## the gas-phase reaction Al(Me-amd)Cl2 → AlCl2 + Me-amd, Me-amd: N,N'-dimethylacetamidinate
a collision-limit estimate on PBE0-D3(BJ) with Lindemann falloff results
remark: not checked against measurements
lg(k_upper / s⁻¹) at 300 °C, 100 Pa of N₂: -25.6

## gas-phase reaction Al(CH3CH(CH3)O)Cl2 → Al(CH3CHO)Cl2 + CH3
a collision-limit estimate on CCSD(T)//PBE0-D3(BJ) with Lindemann falloff results
remark: not checked against measurements
lg(k_upper / s⁻¹) at 300 °C, 100 Pa of N₂: -13.9

## gas-phase reaction Zn(C2H5)(dmap) → Zn(dmap) + C2H5, dmap: 1-dimethylamino-2-propoxide
a collision-limit estimate on ωB97M-V//PBE0-D3(BJ) with Lindemann falloff results
remark: not checked against measurements
lg(k_upper / s⁻¹) at 300 °C, 100 Pa of N₂: -6.5

## the gas-phase reaction MoOCl4 → MoCl4 + O
a collision-limit estimate on r2SCAN-D4//PBE0-D3(BJ) with Lindemann falloff results
remark: not checked against measurements
lg(k_upper / s⁻¹) at 300 °C, 100 Pa of N₂: -26.6

## gas-phase reaction WO2Cl2 → WOCl2 + O
a collision-limit estimate on CCSD(T)//PBE0-D3(BJ) with Lindemann falloff results
remark: not checked against measurements; a ground state's spin is unsure
lg(k_upper / s⁻¹) at 300 °C, 100 Pa of N₂: -44.2

## gas-phase reaction CH3NNH → CH3NN + H
a collision-limit estimate on ωB97M-V//PBE0-D3(BJ) with Lindemann falloff results
remark: not checked against measurements
lg(k_upper / s⁻¹) at 300 °C, 100 Pa of N₂: -9.9

## gas-phase reaction WOF4 → WF4 + O
a collision-limit estimate on PBE0-D3(BJ) with Lindemann falloff results
remark: not checked against measurements; the products need a change of spin
lg(k_upper / s⁻¹) at 300 °C, 100 Pa of N₂: -44.8

## gas-phase reaction Ir(acac)(CO)2 → Ir(CO)2 + acac, acac: acetylacetonate
a collision-limit estimate on ωB97M(2)//PBE0-D3(BJ) with Lindemann falloff results
remark: not checked against measurements; spin-orbit coupling is treated only roughly
lg(k_upper / s⁻¹) at 300 °C, 100 Pa of N₂: -20.9